Simulation summary

- SiO2(101) (α-cristobalite, 4.9 single silanols/nm²), band of the bend of OH bonded to Si (mixed with the Si-O stretch of OH bonded to Si; motion of the slab's own bonds; one mode per cell) at the reacting site before the step O-H* + HfCp(NMe2)3 → O-Hf(NMe2)3* + CpH, 1.6 nm² supercell: r2SCAN+rVV10 (remark: such values missed their lab check in r2SCAN+rVV10) ω_harm 983 cm⁻¹